First-principles data

AgCu₃ (P4/mmm), neutral Cu vacancy (VCu) (next to 4 Ag and 8 Cu), 32-atom host supercell, Cu-rich regime | optB86b-vdW (remark: doubtful: it includes the strain energy of another functional's geometry) | formation energy 0.88 eV
Ti₂Ir₂In (P4/mbm), neutral antisite Ti on the In sublattice (TiIn), 30-atom cell, μi = μi(pure element) | optB88-vdW (remark: doubtful: it includes the strain energy of another functional's geometry) | formation energy -0.28 eV
In₂Ga₄BP₇ (Cm), neutral antisite Ga on the In sublattice (GaIn) (site 1 of 2), 28-atom cell, μi = μi(pure element) | PBEsol (remark: doubtful: it relaxed to a cell whose proportions differ from the given one's by over 8%) | formation energy -0.51 eV
Ir₃Ni₅ (Cmmm), neutral Ir vacancy (VIr) (next to 2 Ir and 10 Ni), 32-atom host supercell, Ni-rich regime | MS0 (remark: doubtful: it includes the strain energy of another functional's geometry) | formation energy 2.10 eV
CsLuTe2 (R-3m), neutral Cs vacancy, 28-atom cell, from the pure elements | PET-OMat-S (machine-learned potential) | formation energy 1.78 eV
Sn₂GeSi (P6₃mc), neutral Ge vacancy (VGe), 32-atom cell, μi = μi(pure element) | PBEsol | formation energy -0.03 eV
ZrNbCu₂Si₄ (P4mm), neutral antisite Cu on the Si sublattice (CuSi) (next to 4 Cu and 4 Zr), 32-atom cell, μi = μi(pure element) | HSE06 (remark: doubtful: it includes the strain energy of another functional's geometry) | formation energy 1.96 eV
SnSi₉ (I-4), neutral Sn vacancy (VSn), 40-atom host supercell, Sn-rich regime | HSE06 (remark: doubtful: it includes the strain energy of another functional's geometry) | formation energy 4.38 eV
LaAgOSe (P4/nmm), neutral La vacancy (VLa), 32-atom cell, μi = μi(pure element) | r2SCAN+rVV10 | formation energy 11.10 eV
MgSc₃Fe₈ (R3m), neutral Fe vacancy (VFe) (site 3 of 4), 36-atom cell, μi = μi(pure element) | r²SCAN (remark: doubtful: it includes the strain energy of another functional's geometry) | formation energy 2.02 eV
CrAu₅ (Cmmm), neutral antisite Cr on the Au sublattice (CrAu) (site 2 of 3), 24-atom host supercell, Au-rich regime | r²SCAN (remark: doubtful: the run may have ended in a false, metastable or unconverged electronic or spin state) | formation energy 0.75 eV
SrRhGa₆ (P4/mmm), neutral Rh vacancy (VRh), 32-atom cell, μi = μi(pure element) | r2SCAN+SOC | formation energy 2.33 eV